Calculated properties

- MgO in Fm-3m, N on O's site next to Na on Mg's site, charge 0, spin 1, about C2v symmetry, nucleus: Na with 5 O at 2.15 to 2.22 Å and 1 N at 2.24 Å, part of the defect, 2.24 Å from the atom with the most spin: DFT-HSE06 (remark: the isotropic part lacks core polarization) principal ²³Na hyperfine value (smallest in size) -2.76 MHz, principal ²³Na hyperfine value (middle in size) -2.81 MHz, principal ²³Na hyperfine value (largest in size) 11.2 MHz